When cubic Al3InSb4 in P-43m is calculated with SCAN+rVV10, the enthalpy of mixing ΔH_mix from the F-43m end members InSb and AlSb is 5.553 meV per atom.